{"formula": "CaSn(BO3)2", "sg": "R-3", "case": "Ca on Sn's site", "xc": "r2SCAN with HSE06 band edges", "remark": "further charges may be stable", "(2-/-) defect level above the top of the valence band [eV]": 2.52, "(2-/-) defect level below the bottom of the conduction band [eV]": 3.36}
{"formula": "zinc-blende InP", "sg": "F-43m", "case": "O on P's site next to a vacancy of In", "xc": "HSE06", "remark": "O_P–v_In(+4) can rearrange into a lower defect; the host may rearrange around O_P–v_In(+4); O_P–v_In(+2) can rearrange into a lower defect; O_P–v_In can rearrange into a lower defect; the host may rearrange around O_P–v_In(+2); at or just beyond a band edge in HSE06", "(2+/4+) defect level above the top of the valence band [eV]": 0.00, "(2+/4+) defect level below the bottom of the conduction band [eV]": 1.35}